compound  space group  case  method  remark  result
orthorhombic NiSi  Pnma  (001) surface plane, 8.4 Å thin film  GGA-PBE  -  average nearest-neighbor distance ⟨d$_{NN}$⟩ 2.280 Å; film thickness t from the outermost nuclear positions 7.011 Å; shortest interatomic distance d$_{min}$ 2.252 Å
Zn2SeTe  R3m  (11-20) surface, 6.2 Å film  r²SCAN  -  average nearest-neighbor distance ⟨d$_{NN}$⟩ 2.455 Å; film thickness t from the outermost nuclear positions 4.695 Å; shortest interatomic distance d$_{min}$ 2.380 Å
Al$_{3}$GaAs$_{4}$  P$\bar{3}$m1  (11$\bar{2}$0) surface plane, 3.7 Å thin film  GGA-PBEsol  -  average nearest-neighbor distance ⟨d$_{NN}$⟩ 2.570 Å; film thickness t from the outermost nuclear positions 2.652 Å; shortest interatomic distance d$_{min}$ 2.563 Å
AlLaO$_{3}$  I4/mcm  (100) surface plane, 10.8 Å thin film  GGA-PBE  -  average nearest-neighbor distance ⟨d$_{NN}$⟩ 1.989 Å; film thickness t from the outermost nuclear positions 10.12 Å; shortest interatomic distance d$_{min}$ 1.827 Å
karrooite (Ti$_{2}$MgO$_{5}$)  -  (001) surface plane, 5.0 Å thin film  GGA-PBEsol  -  average nearest-neighbor distance ⟨d$_{NN}$⟩ 1.810 Å; film thickness t from the outermost nuclear positions 4.069 Å; shortest interatomic distance d$_{min}$ 1.677 Å
In$_{2}$B  Pnnm  (001) surface plane, 3.8 Å thin film  GGA-PBE  -  average nearest-neighbor distance ⟨d$_{NN}$⟩ 2.212 Å; film thickness t from the outermost nuclear positions 1.776 Å; shortest interatomic distance d$_{min}$ 2.212 Å
Bi$_{2}$ZrCa  R$\bar{3}$m  (11$\bar{2}$0) surface plane, 4.3 Å thin film  GGA-PBE  -  average nearest-neighbor distance ⟨d$_{NN}$⟩ 2.981 Å; film thickness t from the outermost nuclear positions 2.792 Å; shortest interatomic distance d$_{min}$ 2.903 Å
TiNbO$_{4}$  I$\bar{4}$m2  (100) surface plane, 3.9 Å thin film  GGA-PBE  -  average nearest-neighbor distance ⟨d$_{NN}$⟩ 1.882 Å; film thickness t from the outermost nuclear positions 2.343 Å; shortest interatomic distance d$_{min}$ 1.813 Å
C54 TiSi2  Fddd  (100) surface, 3.6 Å film  GGA-PBE  -  average nearest-neighbor distance ⟨d$_{NN}$⟩ 2.459 Å; film thickness t from the outermost nuclear positions 2.198 Å; shortest interatomic distance d$_{min}$ 2.443 Å
VNbS4  Pm  sheet, 1 layer  PBE+D3(BJ)  -  average nearest-neighbor distance ⟨d$_{NN}$⟩ 2.393 Å; out-of-plane distance between the outermost atoms 3.110 Å; cell length a 3.241 Å; lattice parameter b 5.603 Å
MoGeSi  I4mm  (100) surface plane, 11.4 Å thin film  GGA-PBEsol  -  average nearest-neighbor distance ⟨d$_{NN}$⟩ 2.586 Å; film thickness t from the outermost nuclear positions 9.859 Å; shortest interatomic distance d$_{min}$ 2.512 Å
FeNi$_{3}$  -  film, in (111) orientation,, around 8 angstroms thick, outermost nickel swapped out for palladium  GGA-PBEsol  doubtful  average nearest-neighbor distance ⟨d$_{NN}$⟩ 2.444 Å; out-of-plane distance between the outermost atoms 6.489 Å; distance from a substituent to the closest unsubstituted atom of the slab 2.485 Å
CdI2-type FeBr$_{2}$  P$\bar{3}$m1  two-dimensional crystal, N = 4 layers  rev-vdW-DF2  -  average nearest-neighbor distance ⟨d$_{NN}$⟩ 2.602 Å; out-of-plane distance between the outermost atoms 21.73 Å; average spacing between neighboring layers 6.235 Å
LaNiBN  P4/nmm  (001) surface, 7.4 Å film  GGA-PBEsol  -  average nearest-neighbor distance ⟨d$_{NN}$⟩ 1.909 Å; film thickness t from the outermost nuclear positions 4.954 Å; shortest interatomic distance d$_{min}$ 1.446 Å
Co$_{2}$TaTiSi$_{2}$  Pmn2$_{1}$  (100) surface plane, 3.6 Å thin film  GGA-PBEsol  -  average nearest-neighbor distance ⟨d$_{NN}$⟩ 2.306 Å; film thickness t from the outermost nuclear positions 2.263 Å; shortest interatomic distance d$_{min}$ 2.215 Å
AuTi  -  film, in (110) orientation,, around 7 angstroms thick, outermost gold swapped out for platinum  GGA-PBEsol  -  average nearest-neighbor distance ⟨d$_{NN}$⟩ 2.612 Å; out-of-plane distance between the outermost atoms 5.632 Å; distance from a substituent to the closest unsubstituted atom of the slab 2.470 Å
SrFI  P4/nmm  two-dimensional crystal, 1 monolayer  PBE+D3(BJ)  -  average nearest-neighbor distance ⟨d$_{NN}$⟩ 2.810 Å; out-of-plane distance between the outermost atoms 6.076 Å; cell length a 4.207 Å
Ni$_{3}$Pd$_{2}$  Immm  (001) surface plane, 13.5 Å thin film  GGA-PBE  -  average nearest-neighbor distance ⟨d$_{NN}$⟩ 2.498 Å; film thickness t from the outermost nuclear positions 11.89 Å; shortest interatomic distance d$_{min}$ 2.418 Å
InCd$_{3}$  R$\bar{3}$m  (10$\bar{1}$0) surface plane, 4.8 Å thin film  GGA-PBE  -  average nearest-neighbor distance ⟨d$_{NN}$⟩ 3.067 Å; film thickness t from the outermost nuclear positions 3.381 Å; shortest interatomic distance d$_{min}$ 3.034 Å
SnSb  -  film, in (100) orientation,, around 15 angstroms thick, outermost tin swapped out for germanium  GGA-PBEsol  -  average nearest-neighbor distance ⟨d$_{NN}$⟩ 2.932 Å; out-of-plane distance between the outermost atoms 11.98 Å; distance from a substituent to the closest unsubstituted atom of the slab 2.825 Å
PtHfSi  Pnma  (010) surface plane, 5.9 Å thin film  GGA-PBE  -  average nearest-neighbor distance ⟨d$_{NN}$⟩ 2.537 Å; film thickness t from the outermost nuclear positions 4.240 Å; shortest interatomic distance d$_{min}$ 2.353 Å
TiSSe  P3m1  two-dimensional crystal, N = 4 layers  PBE+D3(BJ)  -  average nearest-neighbor distance ⟨d$_{NN}$⟩ 2.451 Å; out-of-plane distance between the outermost atoms 20.31 Å; average spacing between neighboring layers 5.770 Å
MoGe$_{2}$  -  film, in (001) orientation,, around 12 angstroms thick, outermost germanium swapped out for arsenic  GGA-PBE  -  average nearest-neighbor distance ⟨d$_{NN}$⟩ 2.711 Å; out-of-plane distance between the outermost atoms 11.08 Å; distance from a substituent to the closest unsubstituted atom of the slab 2.715 Å
Ge$_{2}$Si  I4/mmm  two-dimensional crystal, N = 2 layers  rev-vdW-DF2  -  average nearest-neighbor distance ⟨d$_{NN}$⟩ 2.709 Å; out-of-plane distance between the outermost atoms 8.312 Å; average spacing between neighboring layers 5.361 Å